Simulation summary

1. Ir(111) (clean), band of the antisymmetric deformation of CH3 bonded to N (the lower in wavenumber of 2 such; 2 modes per cell) at the reacting site before the step SiMe3* → SiMe2* + Me* (earlier: SiMe3(NMe2) dissociates at its bond to NMe2), 1.0 nm² cell: rev-vdW-DF2 (remark: such values missed their lab check in r2SCAN+rVV10) harmonic wavenumber (intensity-weighted mean) 1360 cm-1
2. amorphous phase of In-Ga-Zn-O with 1:1:4 cation stoichiometry, Ga atom (bonded to 4 O at 1.83 to 1.87 Å), defect-free, quenched sample 5: HSE06 on r2SCAN geometries (remark: such values missed their lab check; a learned potential made the glass) quadrupole coupling C_Q of ⁷¹Ga 8.3 MHz
3. AlH2(dmap) adsorbed on Ni(111), dmap: 1-dimethylamino-2-propoxide: optB88-vdW//rev-vdW-DF2 (remark: the same calculation in rev-vdW-DF2 missed its lab check; some starts fell apart, so it may be short-lived) adsorption energy (negative if bound) -2.37 eV, formation energy (against Al(s), CH4(g), H2O(g), NH3(g) and H2(g)) 1.08 eV
4. MoF6/TiN(111) (Ti-terminated, clean), coverage 1.08 per nm², reacted: split into MoF2 (on Ti) and 4 × F (on Ti), 4 Mo-F bonds opened: rev-vdW-DF2 (remark: the same calculation in r2SCAN+rVV10 missed its lab check; other products may be lower) reactive adsorption energy from the gas (negative if exothermic) -11.54 eV
5. additional O atom in a-Hf41Si11N48, in one cell, at the most stable site, with nearby atoms Hf 2.05, Hf 2.05, Hf 2.18 Å away, without zero-point energy: PBEsol on rescaled r2SCAN geometries (remark: not checked against measurements; a most stable site has a host atom moved to another place, and a lower one may have been missed; a learned potential made the glass) solution energy at the most stable site (per atom, from triplet O2 gas) -5.32 eV
6. Ge(110) with H termination away from the reaction site, reaction I* + H* → HI(g) (recombinative desorption) at two bonded surface atoms (Ge-I and Sn-H), 1.36 nm² cell: transition-state theory on rev-vdW-DF2//r2SCAN+rVV10 (remark: r2SCAN+rVV10 missed its lab check on barriers; the products lie above the transition state) log10 of the rate constant of crossing the barrier in s⁻¹ (300 °C) 2.1, log10 of the rate constant of crossing the barrier in s⁻¹ (400 °C) 3.7, log10 of the rate constant of crossing the barrier in s⁻¹ (500 °C) 4.9
7. 3C-gallium phosphide, Ge_P center, charge 0, spin 1/2, about C1 symmetry, nucleus: P with 4 Ga at 2.36 to 2.39 Å, 3.8 Å from the atom with the most spin: HSE (remark: sensitive to the k-mesh; the isotropic part lacks core polarization) isotropic ³¹P hyperfine coupling a 36.3 MHz, axial ³¹P hyperfine coupling b (A∥ = a + 2b) 22.9 MHz
8. amorphous SiO2 slab with an areal density of 4.1 OH per nm², etch step (*O)3Si(OH) + HF(g) + H2O(g) → (*O)2SiF(OH) + *OH + H2O(g) (HF breaking the Si-O back bond, with H2O as the proton's relay), at a site where one Si atom starts bonded to O at 1.60, O at 1.63, O at 1.64, O at 1.64 Å, 1.45 nm² cell: transition-state theory on rev-vdW-DF2//r2SCAN+rVV10 (remark: r2SCAN+rVV10 missed its lab check on barriers; a higher saddle may lie on the way; one patch of a glass that a learned potential made; one site of one small amorphous model; the products lie above the transition state; the surface is metastable, as it has a lower form) log10 of the rate constant of crossing the barrier in s⁻¹ (from the adsorbed state, 25 °C) -5.8, log10 of the rate constant of crossing the barrier in s⁻¹ (from the adsorbed state, 250 °C) 2.1, log10 of the rate constant of crossing the barrier in s⁻¹ (from the adsorbed state, 600 °C) 6.3